AsCo<sub>4</sub>S<sub>4</sub>Sb<sub>3</sub> in R3 by DFT (PBEsol) (remark: doubtful) → mean electron mass 0.63 electron masses
GeO<sub>12</sub>Si<sub>4</sub>Sn in C2 by DFT (PBE) → mean electron mass 0.66 electron masses
CaMgSe<sub>2</sub> in P4/mmm by DFT (r2SCAN) → mean electron mass 0.29 electron masses
Hf<sub>2</sub>S<sub>3</sub>Se in Cm by PBE+D3(BJ) (remark: doubtful) → mean electron mass 0.51 electron masses
Sc6AlIn3N10 in Pm by DFT (PBEsol) (remark: doubtful) → mean electron mass 0.61 electron masses
In<sub>2</sub>N<sub>5</sub>Sc<sub>2</sub>Y in Immm by DFT (PBEsol) (remark: doubtful) → mean electron mass 0.63 electron masses
BaPbSn2S4 in C2/m by DFT (PBEsol) → mean electron mass 0.26 electron masses
Al<sub>2</sub>AsSb in Pmn2<sub>1</sub> by PW91 → mean electron mass 0.40 electron masses
AlCdGaS<sub>4</sub> in C2 by DFT (PBEsol) → mean electron mass 0.23 electron masses
SSeW in P-3m1, isolated sheet, layer count 1 by PBE+D3(BJ) (remark: doubtful) → mean electron mass 0.69 electron masses
AsLi<sub>2</sub>PZn<sub>2</sub> in R3m by PBE+U (remark: doubtful) → mean electron mass 0.11 electron masses
CdCl<sub>8</sub>Li<sub>4</sub>Na<sub>2</sub> in I4/mmm by PBE+D3(BJ) → mean electron mass 0.51 electron masses
Ga5P2As3 in Imm2 by GLLB-SC → mean electron mass 0.08 electron masses
Al2Ga6PAs7 in Cm by DFT (PBE) → mean electron mass 0.04 electron masses
CdMgO<sub>6</sub>Zn<sub>4</sub> in R3 by PBE+D3(BJ) → mean electron mass 0.16 electron masses
GaIn<sub>3</sub>Se<sub>4</sub> in Pm by PBE+D3(BJ) → mean electron mass 0.07 electron masses
Hg<sub>2</sub>KO<sub>4</sub>Rb<sub>3</sub> in Amm2 by DFT (PBEsol) → mean electron mass 0.77 electron masses
hexagonal trilithium antimonide by WC → mean electron mass 0.28 electron masses
Hf<sub>4</sub>O<sub>12</sub>SnZr in I222 by DFT (PBEsol) → mean electron mass 0.92 electron masses
Cl<sub>2</sub>HfP<sub>2</sub>Zr in Pm by DFT (PBE) (remark: doubtful) → mean electron mass 1.03 electron masses
Cd3Br5Cl in Cm by DFT-LDA → mean electron mass 0.25 electron masses
Bi<sub>3</sub>S<sub>2</sub>SbTe<sub>4</sub> in Cm by PBEsol+D3(BJ) → mean electron mass 0.12 electron masses
Al<sub>2</sub>O<sub>6</sub>ScY in Imm2 by mBJ → mean electron mass 1.88 electron masses
Ge2CO2 in I-4m2, sheet, 1 layer by PBE+D3(BJ) → mean electron mass 0.33 electron masses
tungsten(IV) sulfide in P6<sub>3</sub>/mmc, isolated sheet, 2 ML by rev-vdW-DF2 → mean electron mass 0.60 electron masses
O<sub>8</sub>SiSn<sub>2</sub>Ti in P3m1 by DFT (PBE) → mean electron mass 0.74 electron masses
AlAs<sub>5</sub>Ga<sub>2</sub>In<sub>2</sub> in Imm2 by DFT (PBE) (remark: doubtful: the gap is so narrow that the bands may be inverted) → mean electron mass 0.02 electron masses
antimony oxysulfide in C2/m by rev-vdW-DF2 (remark: doubtful) → mean electron mass 0.37 electron masses
In<sub>2</sub>SSe in P6<sub>3</sub>mc by DFT-LDA → mean electron mass 0.08 electron masses
ZrGeSi4N8 in Pm by GFN1-xTB (tight binding) (remark: doubtful) → mean electron mass 3.62 electron masses
4H-PbI2 in P63mc, sheet, 3 layers by PBE+D3(BJ) → mean electron mass 0.25 electron masses
LiNaSSe in P3m1 by DFT (PBE) → mean electron mass 0.34 electron masses